Crystal; System; Functional; Remark; Result
initially clean diamond(100)-(2×1) with symmetric dimers after adsorption of 15.8 F atoms per nm²; surface unit cell of 1.01 nm²; r2SCAN+rVV10; r2SCAN+rVV10's magnetism here may be an artefact; "mean Bader charge before the modification (surface C bonded to 1 F of the added atoms) -0.04 e; mean Bader charge after the modification (surface C bonded to 1 F of the added atoms) 0.65 e; mean length of the intact back bonds to C before the modification (surface C bonded to 1 F of the added atoms) 1.469 Å; mean length of the intact back bonds to C after the modification (surface C bonded to 1 F of the added atoms) 1.566 Å"
rearranged form of bare monoclinic HfO2(001), after replacing 8.5 O per nm² by S; surface unit cell of 1.05 nm²; r2SCAN+rVV10; a rebuilt layer, which a real surface needn't reach; "mean Bader charge before the modification (surface Hf bonded to 2 S of the added atoms) 2.66 e; mean Bader charge after the modification (surface Hf bonded to 2 S of the added atoms) 2.50 e; mean length of the intact back bonds to O before the modification (surface Hf bonded to 2 S of the added atoms) 2.145 Å; mean length of the intact back bonds to O after the modification (surface Hf bonded to 2 S of the added atoms) 2.201 Å"